Calculated properties

## reaction Si2H6* → 2 SiH3* on Ni-terminated δ-Ni2Si(100) (axes b < a < c) precovered with 5.7 Cl per nm², 1.05 nm² of surface per periodic cell
rev-vdW-DF2 results
remark: this method missed its lab check on clean surfaces' barriers; a lower path, on which other bonds change too, may exist
reverse activation barrier from the separately adsorbed products: 2.21 eV
energy of the transition state relative to the gas-phase reactant: -0.51 eV

## elementary step HCOOH* → HCOO* + H* on C2H5-covered Ru(10-15) with 5.9 preadsorbed C2H5 per nm², 1.35 nm² of surface per periodic cell
optB88-vdW//rev-vdW-DF2 results
remark: the same calculation in rev-vdW-DF2 missed its lab check on clean surfaces' barriers; the layer rearranges into a lower form than its reference; the layer rearranges into a higher form than its reference, and a lower one may exist; the layer has a lower arrangement that the search missed; the search may have missed a lower arrangement of the layer
reverse activation barrier from the separately adsorbed products: 1.31 eV

## reaction OH* → H* + O* on Si-terminated IrSi(011) (axes b < a < c) precovered with 15.3 Si per nm², 1.57 nm² of surface per periodic cell
r²SCAN+rVV10//rev-vdW-DF2 results
remark: the same calculation in rev-vdW-DF2 missed its lab check on clean surfaces' barriers; the surface itself rearranges; the barrier may be too high, as the path starts above the reactants' lowest state; the layer is metastable
reverse activation barrier from the separately adsorbed products: 1.77 eV

## dissociation of adsorbed CoCl2 into adsorbed CoCl and Cl on Co/Si-terminated CoSi(100) at a preadsorbed Si coverage of 13.7 nm⁻², 1.17 nm² of surface per periodic cell
rev-vdW-DF2 results
remark: this method missed its lab check on clean surfaces' barriers; the surface itself rearranges; the layer rearranges into a higher form than its reference, and a lower one may exist; the saddle has no imaginary mode on a rigid slab
reverse activation barrier from the separately adsorbed products: 0.91 eV

## reaction SiH3Cl* → SiH2Cl* + H* on Si-terminated Mo3Si(110) precovered with 3.7 N(CH3)2 per nm², 1.35 nm² of surface per periodic cell
RPBE//rev-vdW-DF2 results
remark: the layer rearranges into a higher form than its reference, and a lower one may exist; the search may have missed a lower arrangement of the layer
reverse activation barrier from the separately adsorbed products: 0.32 eV
energy of the transition state relative to the gas-phase reactant: 0.17 eV
energy of the transition state less that on the clean surface, both relative to the gas: 0.91 eV

## surface reaction CCO_ads → C2_ads + O_ads on Mo(321) with 18.9 × 10¹⁴ cm⁻² of preadsorbed O, 1.11 nm² of surface per periodic cell
r²SCAN+rVV10//rev-vdW-DF2 results
remark: the same calculation in rev-vdW-DF2 missed its lab check on clean surfaces' barriers; the surface itself rearranges; the layer rearranges into a higher form than its reference, and a lower one may exist; an adsorbed state may be short-lived; the layer has a lower arrangement that the search missed; the barrier may be too high, as the path starts above the reactants' lowest state; counts from the reactant's rearranged layer; the top may be too high, as its layer is in a higher form than the reactant's; may include a further rebuilding of the surface
reverse activation barrier from the separately adsorbed products: 2.52 eV